First-principles data

HSE06 predicts that Zn3Mg3S5Se [#8] has a CBM effective mass of 0.22 m_0.
r2SCAN gives the (110) surface of Fe4Rh5Zn [P4/mmm] (6.3 Å film) a N(E) within ~0.2 eV of E_F of 0.549 states/eV per atom, a spin polarization ratio near the Fermi energy of -52.67 % and a highest spin magnetic moment among all atomic sites of 3.493 μB.
r2SCAN+D3(BJ) gives 1T-PtSe2 [P-3m1] a N(E) within ~0.4 eV of E_F of 0.221 states/eV per atom.
v2-sregTM gives GaFe3Si2 [#191] a N(E) within ~0.4 eV of E_F of 0.486 states/eV per atom, a spin polarization ratio near the Fermi energy of -49.87 % and a highest spin magnetic moment among all atomic sites of 1.546 μB.